{"formula": "supported Nb_3 cluster on bare TaC(100)", "case": "putative global minimum, unreacted with the surface", "xc": "r²SCAN+rVV10", "remark": "this method missed its lab check", "binding energy per atom against isolated adatoms (positive if bound) [eV]": 1.03, "energy to detach one atom as an isolated adatom [eV]": 1.24, "energy per atom relative to the bulk metal [eV]": 1.40, "binding energy per atom against free atoms (positive if bound) [eV]": 5.36}
{"formula": "2-atom Rh nanocluster on β-Si₃N₄(101̄0) whose surface holds 4.5 NH₂ and 4.5 NH per nm²", "case": "putative global minimum, unreacted with the surface", "xc": "r²SCAN+rVV10", "remark": "this method missed its lab check; an atom lies within the surface; may include a change of the surface itself", "binding energy per atom against isolated adatoms (positive if bound) [eV]": 0.42, "energy to detach one atom as an isolated adatom [eV]": 0.84}
{"formula": "a 3-atom Ag cluster on bare rutile TiO2(110)", "case": "lowest form found, unreacted with the surface", "xc": "r²SCAN+rVV10", "remark": "this method missed its lab check; depends on the slab's thickness", "binding energy per atom against isolated adatoms (positive if bound) [eV]": 0.90, "energy to detach one atom as an isolated adatom [eV]": 1.21, "energy per atom relative to the bulk metal [eV]": 1.19, "binding energy per atom against free atoms (positive if bound) [eV]": 1.98}
{"formula": "Nb_2/α-cristobalite SiO₂(101), F coverage 4.9 per nm²", "case": "putative global minimum, unreacted with the surface", "xc": "PBEsol", "remark": "the same calculation in r2SCAN+rVV10 missed its lab check; rests on an intact structure that is metastable against reacting with the surface; the flat form isn't level", "binding energy per atom against isolated adatoms (positive if bound) [eV]": 2.80, "energy to detach one atom as an isolated adatom [eV]": 5.60, "energy per atom relative to the bulk metal [eV]": 4.49}
{"formula": "4-atom Au cluster on hydroxylated monoclinic HfO₂(1̄11), with 2.3 terminal OH and 2.3 bridging OH per nm²", "case": "putative global minimum, unreacted with the surface", "xc": "HSE06+D3(BJ)//r²SCAN+rVV10", "remark": "the same calculation in r2SCAN+rVV10 missed its lab check", "binding energy per atom against isolated adatoms (positive if bound) [eV]": 1.41, "binding energy per atom against free atoms (positive if bound) [eV]": 2.41, "energy to split into adsorbed clusters of 2 and 2 atoms [eV]": 0.67}
{"formula": "a 3-atom Re cluster on bare ZrN(100)", "case": "lowest form found, unreacted with the surface", "xc": "RPBE", "remark": "the same calculation in r2SCAN+rVV10 missed its lab check", "binding energy per atom against isolated adatoms (positive if bound) [eV]": 1.05, "energy to detach one atom as an isolated adatom [eV]": 1.69, "energy per atom relative to the bulk metal [eV]": 2.59, "binding energy per atom against free atoms (positive if bound) [eV]": 4.46}
{"formula": "a 3-atom Rh cluster on Ge(100)-(2×1), with one H on each dimer atom", "case": "lowest form found, including any reaction with the surface", "xc": "PBEsol", "remark": "the same calculation in r2SCAN+rVV10 missed its lab check; an atom lies within the surface; includes the cost of raising sunken adatoms to the surface; it reacts with the surface, and a lower structure may well be missing", "binding energy per atom against isolated adatoms (positive if bound) [eV]": 0.84}
{"formula": "a 2-atom Re cluster on bare RuAl(110)", "case": "lowest form found, unreacted with the surface", "xc": "PBEsol", "remark": "the same calculation in r2SCAN+rVV10 missed its lab check", "binding energy per atom against isolated adatoms (positive if bound) [eV]": 0.36, "energy to detach one atom as an isolated adatom [eV]": 0.71, "energy per atom relative to the bulk metal [eV]": 1.92, "binding energy per atom against free atoms (positive if bound) [eV]": 6.87}
{"formula": "ZnO(101̄0)-supported Rh_6 (clean surface, wurtzite phase)", "case": "putative global minimum, unreacted with the surface", "xc": "r²SCAN+rVV10", "remark": "this method missed its lab check; the intact adatom is only metastable; rests on an intact structure that is metastable against reacting with the surface", "binding energy per atom against isolated adatoms (positive if bound) [eV]": 1.53, "energy to detach one atom as an isolated adatom [eV]": 1.96}
{"formula": "Ti(0001)-supported Nb3 cluster", "case": "putative global minimum, unreacted with the surface", "xc": "PBEsol", "remark": "the same calculation in r2SCAN+rVV10 missed its lab check; the program warned about an electronic state; the slab's magnetism may be an artefact", "binding energy per atom against isolated adatoms (positive if bound) [eV]": 0.82, "energy per atom relative to the bulk metal [eV]": 0.77, "binding energy per atom against free atoms (positive if bound) [eV]": 6.93}
{"formula": "Zn_6 on O-terminated TiN(111), O filling every site of the next N layer", "case": "putative global minimum, unreacted with the surface", "xc": "RPBE", "remark": "the same calculation in r2SCAN+rVV10 missed its lab check; a larger cell may hold a lower, longer shape; an idealized termination", "binding energy per atom against isolated adatoms (positive if bound) [eV]": 0.27, "energy to detach one atom as an isolated adatom [eV]": 0.30, "energy per atom relative to the bulk metal [eV]": 0.46, "binding energy per atom against free atoms (positive if bound) [eV]": 0.28, "energy to split into adsorbed clusters of 4 and 2 atoms [eV]": 0.49, "energy to split into adsorbed clusters of 3 and 3 atoms [eV]": 0.34}
{"formula": "cluster of 2 rhenium atoms on an octahedrally coordinated (1T) PtSe₂ monolayer", "case": "putative global minimum, unreacted with the surface", "xc": "rev-vdW-DF2", "remark": "the same calculation in r2SCAN+rVV10 missed its lab check; rests on an intact structure that is metastable against reacting with the surface", "binding energy per atom against isolated adatoms (positive if bound) [eV]": 1.05, "energy to detach one atom as an isolated adatom [eV]": 2.11, "energy per atom relative to the bulk metal [eV]": 4.53, "binding energy per atom against free atoms (positive if bound) [eV]": 3.56}
{"formula": "a 3-atom Ti cluster on 4H-SiC(0001), with one H on each top Si atom", "case": "lowest form found, including any reaction with the surface", "xc": "PBEsol", "remark": "the same calculation in r2SCAN+rVV10 missed its lab check; it reacts with the surface, and a lower structure may well be missing", "binding energy per atom against isolated adatoms (positive if bound) [eV]": 2.05}
{"formula": "a 5-atom Sb cluster on bare RuO2(110)", "case": "lowest form found, unreacted with the surface", "xc": "r²SCAN+rVV10", "remark": "this method missed its lab check; the slab's magnetism may be an artefact", "binding energy per atom against isolated adatoms (positive if bound) [eV]": 0.40, "energy to detach one atom as an isolated adatom [eV]": 0.49, "binding energy per atom against free atoms (positive if bound) [eV]": 3.30, "energy to split into adsorbed clusters of 3 and 2 atoms [eV]": 0.16}
{"formula": "Ta(110)-supported Mg3 cluster", "case": "putative global minimum, unreacted with the surface", "xc": "PBEsol", "remark": "the same calculation in r2SCAN+rVV10 missed its lab check", "binding energy per atom against isolated adatoms (positive if bound) [eV]": -0.02, "energy to detach one atom as an isolated adatom [eV]": -0.04, "energy per atom relative to the bulk metal [eV]": -0.41, "binding energy per atom against free atoms (positive if bound) [eV]": 2.13}
{"formula": "Al(111)-supported Bi2 cluster", "case": "putative global minimum, unreacted with the surface", "xc": "RPBE", "remark": "the same calculation in r2SCAN+rVV10 missed its lab check", "binding energy per atom against isolated adatoms (positive if bound) [eV]": -0.11, "energy to detach one atom as an isolated adatom [eV]": -0.23, "binding energy per atom against free atoms (positive if bound) [eV]": 2.41}